Computed values

According to PBE0-D3(BJ)//ωB97X-D3(BJ), the gas-phase dissociative electron attachment e⁻ + W(CO)2(PH3) → W(CO)2⁻ + PH3 (remark: not checked against measurements) has a reaction threshold energy from thermochemistry at 0 K of 0.48 eV.

At the HSE06 on r2SCAN+rVV10 geometries level, wurtzite AlN (stress-free) (remark: this method missed its lab check) shows a calculated E<sub>g</sub> of 5.63 eV.

According to ωB97X-D3(BJ), gaseous Hf(SH)2 (name: bis(sulfanyl)hafnium) has a Hirshfeld charge q(Hf) of 0.35 e and a Hirshfeld charge per sulfanyl ligand of -0.18 e.

According to rev-vdW-DF2//r2SCAN+rVV10, the reaction SiH2I2 → SiH2I* + I* at a full inhibitor layer of aniline (bound by aniline → C6H6N* + ½ H2; 4.5 per nm²) on clean TiN(100) (cell footprint 1.78 nm²) (remark: not checked against measurements; the top may be a constrained point on the way into the layer) has a ΔE<sub>TS</sub> (vs. separated reactants) of 0.91 eV.

At the one-shot HSE06 on r2SCAN+rVV10 orbitals and geometries level, a freestanding ZrO<sub>2</sub> membrane with (001) faces and 2 cation layers, derived from the polar oIII polymorph (Pca2_1) (bulk P ∥ c, clean slab, +/− faces set by P as cut) (remark: not checked against measurements) shows an energy of the parent bulk crystal relative to the bulk monoclinic (P21/c) phase of 62.4 meV per cation.

According to HSE06-D3(BJ)//r2SCAN+rVV10, HfCl4 adsorbed on amorphous InGaZnO4 with 6.9 OH per nm² (1.16 nm² cell) (remark: not checked against measurements; includes a rearrangement of the surface; one patch of a glass that a learned potential made; the adsorbed molecule has a nearly broken bond; the slab has a lower form) has a molecular adsorption energy (negative if bound) of -3.43 eV.

According to PBE0-D3(BJ), the gas-phase reaction Cu(dmap) + H2O → Cu(OH) + Hdmap (dmap: 1-dimethylamino-2-propoxo) has a magnitude of the imaginary vibrational frequency at the first-order saddle point of 73 cm^-1, an internuclear distance of the partially broken O-H bond in the activated complex of 1.044 Å, an internuclear distance of the partially broken Cu-O bond in the activated complex of 2.150 Å, a r‡(O···H), forming of 1.502 Å and a r‡(Cu···O), forming of 1.978 Å.

At the r2SCAN+rVV10 level, the reaction Si-H + H2O → Si-OH + H2 of one molecule with one Si-H bond in hydrogenated a-SiCN containing 21 atom % H (Si<sub>46</sub>N<sub>32</sub>C<sub>26</sub>H<sub>28</sub> supercell) (cleavage of one typical 1.46 Å bond between the attacked Si (bonded to 1 H, 3 N) and H (bonded to 1 Si)) (remark: the glass is a bond-switching model; this glass's gap and easiest reactions may be those of defects) shows a transition-state ΔZPE with respect to the free molecule and the bare glass of -0.03 eV and a ΔE<sub>ZPE</sub> for the reaction of the free gas with the empty glass, with the by-product removed to the gas phase of -0.15 eV.

At the HSE06 at r2SCAN's lattice level, a H–F defect pair (H<sub>i</sub>–F<sub>O</sub>) in theta-Al<sub>2</sub>O<sub>3</sub> (charge 0, at a 3-fold site of O, C1 symmetry, local vibrational mode: the highest of 3, mainly a stretch of Al-H) (remark: rough, as the stretch pulls hard on its neighbours) shows a vibrational frequency in the harmonic approximation of 1977 cm^-1.

At the PBE0-D3(BJ)/SMD//B3LYP-D4 level, the cleavage of the Ti–O bond by HCl in water for the Ti(OH)<sub>3</sub>-OTi(OH)<sub>3</sub> cluster model of TiO<sub>2</sub> (extra explicit H2O: 3, etchant: 1 mol/L, preassociated, pathway: metal binds incoming ligand first) (remark: this method missed its lab check; includes the metal's uptake of water; the metal may hold too few waters; forms with a further bridge, which can be much lower, were left out) shows a Gibbs energy change ΔG for forming the prereaction complex from the separated reactants at 25 °C of -21.6 kJ mol⁻¹, a Gibbs free energy change at 25 °C from the separated reactants to transition state 1 (Ti-Cl bond-forming step) of -1.2 kJ mol⁻¹, a Gibbs free energy of the first intermediate (bond intact, new non-water ligand on the metal) relative to the separated reactants at 25 °C of -15.8 kJ mol⁻¹, a G<sub>rel</sub> of the 2nd TS (H transfer, 25 °C, reference: reactants at infinite separation) of 22.4 kJ mol⁻¹, a ΔG of the second intermediate vs. separated reactants (bond intact, new ligand other than H2O on the metal, 25 °C) of 15.6 kJ mol⁻¹ and a ΔG(TS3, Ti–O cleavage) vs. separated reactants at 25 °C of 30.4 kJ mol⁻¹.

At the r2SCAN+rVV10 level, a freestanding HfO<sub>2</sub> membrane with (001) faces and 6 cation layers, derived from the polar oIII polymorph (Pca2_1) (polar axis c, 1×2 cell, with 2 × (OH⁻ added on the positive face and H⁺ added on the negative face), doped with 1 Ta for Hf and 1 N for O per 52 Å² cell, dopants in the outermost cation layer at the polarization's positive face) (remark: this method missed its lab check; includes a lasting rearrangement of the host) shows a segregation energy from the film's middle (negative if favorable) of -1.24 eV per Ta.

According to rev-vdW-DF2, *Al(C<sub>2</sub>H<sub>5</sub>)<sub>2</sub> + *TiCl<sub>4</sub> → *Al(C<sub>2</sub>H<sub>5</sub>)<sub>2</sub>Cl + *TiCl<sub>3</sub> on Al-terminated Al<sub>3</sub>Ti(110) (remark: this method missed its lab check) has an activation energy relative to the separately adsorbed reactants of 0.52 eV.

At the HSE06-D3(BJ)//r2SCAN+rVV10 level, the reaction Cl* + H* → HCl(g) (recombinative desorption) at neighbouring atoms of two dimers in one row (Ge-Cl and Ge-H) on H-terminated Ge(001)-(2×1) except at the reaction site (cell cross-section 2.56 nm² parallel to the surface) (remark: r2SCAN+rVV10 missed its lab check on barriers; no saddle was found) shows a barrier height of 2.35 eV.

At the RPBE//rev-vdW-DF2 level, the reaction Co(EtCp)* + O* → Co* + cyclo[C(CH2CH3)(O)CHCHCHCH]* on Co(0001) (remark: a lower path, on which other bonds change too, may exist) shows an activation energy relative to the separately adsorbed reactants of 2.72 eV.

According to transition-state theory on ωB97M-V//r2SCAN+rVV10, the reaction Si-H* + HfCp2Me2 → Si-Me* + HfH(C5H5)2Me (HfCp2Me2 = bis(cyclopentadienyl)dimethylhafnium) on Si(100)-(2×1), with one H on each dimer atom (1.18 nm² cell, gas at 10 Pa) (remark: r2SCAN+rVV10 missed its lab check on sticking probabilities; with estimated vibrations) has a base-10 logarithm of the unimolecular rate constant from the adsorbed state in s⁻¹ at 250 °C of -1.1.

At the harmonic transition-state theory on r2SCAN+rVV10//rev-vdW-DF2 level, MoO(CH<sub>2</sub>CHCHCH<sub>2</sub>)* dissociation to Mo(CH<sub>2</sub>CHCHCH<sub>2</sub>)* + O* at the (110) surface of molybdenum (remark: the same calculation in rev-vdW-DF2 missed its lab check on barriers; close to its periodic image, so may depend on the cell's size; no saddle was found on the path) shows a log₁₀ of the forward rate constant k<sub>f</sub> (s⁻¹) at 200 °C of 5.7, a log₁₀ of the forward rate constant k<sub>f</sub> (s⁻¹) at 300 °C of 7.2 and a log₁₀ of the forward rate constant k<sub>f</sub> (s⁻¹) at 400 °C of 8.3.